Simulation summary

According to DFT-HSE06, In substitutional at the Bi site of freestanding single-layer BiOCl (remark: one charge is never the lowest in HSE06 (negative U); such values missed their lab check) has a charge-state transition level (0/-1) referenced to the VBM of 3.49 eV, a charge-state transition level (0/-1) under the CBM of 0.27 eV, an absolute (0/-1) transition level (vacuum level = 0) of -4.68 eV, a charge-state transition level (-1/-2) referenced to the VBM of 3.05 eV, a charge-state transition level (-1/-2) under the CBM of 0.72 eV and an absolute (-1/-2) transition level (vacuum level = 0) of -5.13 eV.
According to HSE06-D3(BJ)//r2SCAN+rVV10, the etch reaction ZnO(s) + 2 HCl(g) + 2 NMe3(g) → ZnCl2(NMe3)2(g) + H2O(g) of ZnO (bulk) (P63mc) (remark: only r2SCAN+rVV10 has a lab check's verdict) has an overall reaction energy per removed atom of -2.08 eV.
According to binary-encounter-Bethe (BEB) theory on Hartree-Fock orbitals with an ωB97M-V threshold, gaseous Si(O)HMe (name: hydrido(methyl)oxosilicon) (remark: not checked against measurements) has a Maxwell-averaged electron ionisation rate coefficient ⟨σv⟩ at T_e = 2 eV of 1.2e-16 m³/s, a Maxwell-averaged electron ionisation rate coefficient ⟨σv⟩ at T_e = 3 eV of 1.1e-15 m³/s, a Maxwell-averaged electron ionisation rate coefficient ⟨σv⟩ at T_e = 5 eV of 8.4e-15 m³/s and a Maxwell-averaged electron ionisation rate coefficient ⟨σv⟩ at T_e = 10 eV of 4.8e-14 m³/s.
At the LAK on r2SCAN geometries level, an O atom (bonded to 1 In, 1 Ga and 1 Zn; 1.73 Å from the defect) at an O vacancy holding two H (charge +2; as one H on metal and a hydroxyl; the missing O was bonded to 3 In and 1 Ga; nearest metals Ga at 1.8 Å, In at 2.3 Å, In at 2.5 Å, In at 2.5 Å and Ga at 3.6 Å) in a-InGaZnO (In:Ga:Zn = 2:1:2) (remark: such values missed their lab check; a learned potential made the glass) shows a ¹⁷O quadrupole coupling C_Q (eQV_zz/h) of 2.81 MHz.
According to rev-vdW-DF2, CH3CH2CH2C(ads) → CH3CH2CHC(ads) + H(ads) on NiAl(110) with mixed Al/Ni termination (remark: not checked against measurements) has a reaction energy with each species adsorbed separately of 0.13 eV.
At the HSE06-D3(BJ)//r2SCAN+rVV10 with a ωB97M-V cluster correction level, the etch step (*O)SiF3 + HCl(g) + H2O(g) → *OH + H2O(g) + SiClF3(g) (HCl breaking the last Si-O back bond, with H2O as the proton's relay; once the site has reacted with 1 HF) on hydroxylated α-quartz SiO2(0001) (9.7 geminal silanols/nm²) (supercell cross-section 1.44 nm²) (remark: r2SCAN+rVV10 missed its lab check on barriers) shows a barrier height relative to the separated reactants of 0.43 eV and an energy barrier for the back reaction from the adsorbed product complex of 0.96 eV.
According to DFT-r2SCAN, H_O in a-InGaZnO4 (cooling rate 3 K/ps) (averaged across sites, E_F at the CBM, relative to half the O2 and half the H2 energies) (remark: a learned potential made the glass; not checked against measurements; some of its traps are shallow in r2SCAN, and may ionise in a larger cell) has a formation energy in charge state -1 of 4.98 eV.
At the RPBE//rev-vdW-DF2 level, loss of one H atom from adsorbed MoO(OH) to the surface, forming MoO2* and H*, on Si-terminated MoSi2(112) in the tetragonal phase shows an E_TS − E_IS, with the adsorbed reactant as initial state of 0.95 eV.
At the r2SCAN+rVV10 level, a surface Ru atom (bonded to 9 Ru, and to N of the adsorbate; 0.1 Å above the adsorbate-free surface's top heavy atom) beside intact adsorbed trimethyl(pyrrolidino)silane on clean Ru(0001) (areal coverage of 0.99 per square nanometer) shows a d_min(Ru–Ru) of 2.64 Å, a largest bonded Ru–Ru distance of 2.75 Å and a length of the Ru-N bond to the adsorbed species of 2.41 Å.
At the ωB97M-V//ωB97X-D3(BJ) level, gaseous GeMe3(NH2) (name: aminotrimethylgermane) (remark: not checked against measurements) shows a vertical IP of 9.10 eV and an adiabatic ionization potential of 8.42 eV.
According to PBEsol ΔSCF on r2SCAN+rVV10 geometries, a C atom (bonded to 3 H and N; one of 4 alike) of intact adsorbed SiMe2(NMe2)2 on bare Cu(111) (coverage 1.14 per nm²) (remark: its lab check passed, but had no case like this; the hole is probably overscreened in this small cell) has a C 1s core-electron binding energy (CEBE) from E_F on a scale anchored to one measured line of 285.77 eV.
At the transition-state theory on rev-vdW-DF2//r2SCAN+rVV10 level, the reaction [C2F3O2]* + HfCl4 → Cl* + [C2F3O2]HfCl3 at a full inhibitor layer of CF3COOH (bound by CF3COOH + NH2* → C2O2F3* + NH3; 3.4 per nm²), less one molecule per cell, on amorphous Si3N4 with 4.3 NH2 and 4.3 NH per 100 Å² of surface (1.16 nm² supercell, gas pressure 10 Pa) (remark: not checked against measurements; its edge-sharing tetrahedra may be unusually reactive; one patch of a glass that a learned potential made; the slab has a lower form; with estimated vibrations) shows a log10[k(250 °C)/s⁻¹] for the adsorbed precursor state reacting of -5.2.